| crystal | system | method | remark | result |
|---|---|---|---|---|
| amorphous HfO2 surface bearing 6.7 OH groups per nm² | reaction O-H* + HfCl4 → O-HfCl3* + HCl at a full inhibitor layer of isopropanol (bound by iPrOH + OH* → C3H7O* + H2O; 5.0 per nm²), slab cell with a surface area of 1.19 nm² | r²SCAN+rVV10 | not checked against measurements; from a constrained structure, not a true saddle; one patch of a glass that a learned potential made | transition-state energy referenced to the reactants at infinite separation 1.82 eV; activation barrier relative to the adsorbed state 2.27 eV; shift of the transition-state energy by the inhibitor, inhibited less uninhibited surface, each at its best site 3.46 eV |
| bare (100) face of TiN | reaction NiCp2 → Ni(C5H5)* + C5H5* (NiCp2 = bis(cyclopentadienyl)nickel) at a full inhibitor layer of butanethiol (bound by BuSH → C4H9S* + ½ H2; 5.6 per nm²), less one molecule per cell,, slab cell with a surface area of 1.78 nm² | r²SCAN+rVV10 | not checked against measurements; from a constrained structure, not a true saddle; the inhibitors move aside, over an unknown barrier; the reference layer relaxed to a lower form | transition-state energy referenced to the reactants at infinite separation 3.84 eV; activation barrier relative to the adsorbed state 4.33 eV; shift of the transition-state energy by the inhibitor, inhibited less uninhibited surface, each at its best site 5.23 eV |
| bare (0001) face of cobalt | reaction HfCp2Cl2 → Hf(C5H5)2Cl* + Cl* (HfCp2Cl2 = dichlorobis(cyclopentadienyl)hafnium), slab cell with a surface area of 0.84 nm² | optB88-vdW//r²SCAN+rVV10 | r2SCAN+rVV10 missed its lab check on barriers; a higher saddle may lie on the way; crowded by its periodic images | transition-state energy referenced to the reactants at infinite separation -1.47 eV |
| bare (110) face of molybdenum | reaction [C8H17S]* + MoO2Cl2 → Cl* + [C8H17S]MoO2Cl at a full inhibitor layer of 1-octanethiol (bound by OctSH → C8H17S* + ½ H2; 5.9 per nm²), less one molecule per cell,, slab cell with a surface area of 1.54 nm² | r²SCAN+rVV10 | not checked against measurements; the reference layer relaxed to a lower form; the top may be a constrained point on the way into the layer | transition-state energy referenced to the reactants at infinite separation -0.07 eV |
| bare (111) face of copper | reaction Cu-[C4H11Si]* + HfCl4 → Cu-HfCl3* + [C4H11Si]Cl at a full inhibitor layer of butylsilane (bound by SiH3(nBu) → SiC4H11* + ½ H2; 6.1 per nm²), slab cell with a surface area of 1.48 nm² | r²SCAN+rVV10 | not checked against measurements; a surface atom is drawn up, over an unknown barrier; from a constrained structure, not a true saddle | transition-state energy referenced to the reactants at infinite separation 6.48 eV; activation barrier relative to the adsorbed state 6.79 eV |
| bare (110) face of tungsten | reaction HfCl4 → HfCl3* + Cl* at a full inhibitor layer of imidazole (bound by imidazole → C3H3N2* + ½ H2; 6.1 per nm²), less one molecule per cell,, slab cell with a surface area of 1.48 nm² | rev-vdW-DF2//r²SCAN+rVV10 | not checked against measurements; an unconfirmed saddle; the inhibitors move aside, over an unknown barrier | transition-state energy referenced to the reactants at infinite separation -0.92 eV; activation barrier relative to the adsorbed state 0.18 eV; shift of the transition-state energy by the inhibitor, inhibited less uninhibited surface, each at its best site 1.70 eV |
| amorphous SiO2 surface bearing 4.1 OH groups per nm² | reaction [C8H18O3P]* + Mo(CO)6 → [C8H18O3P]Mo(CO)5* + CO at a full inhibitor layer of octylphosphonic acid (bound by OctPO3H2 + OH* → PC8H18O3* + H2O; 4.1 per nm²), slab cell with a surface area of 1.45 nm² | rev-vdW-DF2//r²SCAN+rVV10 | not checked against measurements; a higher saddle may lie on the way; one patch of a glass that a learned potential made; the slab has a lower form | transition-state energy referenced to the reactants at infinite separation 3.02 eV; activation barrier relative to the adsorbed state 3.44 eV |
| bare (111) face of rhodium | reaction [C4H9S]* + Hf(NMe2)4 → NMe2* + [C4H9S]Hf(NMe2)3 (Hf(NMe2)4 = tetrakis(dimethylamido)hafnium) at a full inhibitor layer of butanethiol (bound by BuSH → C4H9S* + ½ H2; 7.0 per nm²), less one molecule per cell,, slab cell with a surface area of 0.99 nm² | rev-vdW-DF2//r²SCAN+rVV10 | not checked against measurements; a surface atom is drawn up, over an unknown barrier; an inhibitor lifts off the surface, over an unknown barrier; from a constrained structure, not a true saddle; its electronic state is in doubt; r2SCAN+rVV10's magnetism here may be an artefact; the reference layer relaxed to a lower form | transition-state energy referenced to the reactants at infinite separation 3.24 eV; activation barrier relative to the adsorbed state 3.82 eV |
| bare (0001) face of ruthenium | reaction [C2F3O2]* + HfCl4 → Cl* + [C2F3O2]HfCl3* at a full inhibitor layer of CF3COOH (bound by CF3COOH → C2O2F3* + ½ H2; 6.3 per nm²), slab cell with a surface area of 1.57 nm² | rev-vdW-DF2//r²SCAN+rVV10 | not checked against measurements; from a constrained structure, not a true saddle; the top may be a constrained point on the way into the layer | transition-state energy referenced to the reactants at infinite separation 2.13 eV |
| amorphous Ta2O5 surface bearing 4.7 OH groups per nm² | reaction O-[C5H13O2Si]* + MoCl5 → O-MoCl4* + [C5H13O2Si]Cl at a full inhibitor layer of trimethoxy(propyl)silane (bound by Si(nPr)(OMe)3 + H* → SiC5H13O2* + CH4O; 1.6 per nm²), slab cell with a surface area of 1.27 nm² | r²SCAN+rVV10 | not checked against measurements; an unconfirmed saddle; one patch of a glass that a learned potential made; the slab has a lower form | transition-state energy referenced to the reactants at infinite separation 0.51 eV; activation barrier relative to the adsorbed state 1.69 eV |
| amorphous Si3N4 with 4.3 NH2 and 4.3 NH per nm², carrying the product of Ru(PhEt)(Et-chd) → Ru(PhEt)* + Et-chd | reaction Ru(PhEt)* + H2 → Ru(H2)* + PhEt (with the co-reactant's H-H bond parted), slab cell with a surface area of 1.16 nm² | optB88-vdW//r²SCAN+rVV10 | not checked against measurements; a lower path may exist; from a constrained structure, not a true saddle; its edge-sharing tetrahedra may be unusually reactive; one patch of a glass that a learned potential made; the precursor's own reaction is doubtful; the reference surface relaxed to a lower form; the slab has a lower form; the surface rearranged as it relaxed | transition-state energy referenced to the reactants at infinite separation 0.63 eV |
| amorphous Al2O3 surface bearing 7.2 OH groups per nm² | reaction O-H* + ZnEt2 → O-ZnEt* + C2H6 (ZnEt2 = diethylzinc) at a full inhibitor layer of aniline (bound by aniline + OH* → C6H6N* + H2O; 4.5 per nm²), less one molecule per cell,, slab cell with a surface area of 1.11 nm² | r²SCAN+rVV10 | not checked against measurements; one patch of a glass that a learned potential made; the slab has a lower form | transition-state energy referenced to the reactants at infinite separation 0.22 eV; shift of the transition-state energy by the inhibitor, inhibited less uninhibited surface, each at its best site 0.92 eV; final-state energy with products adsorbed, relative to reactants at infinite separation -1.35 eV; reaction energy to the fully separated products, referenced to the separated reactants -1.52 eV |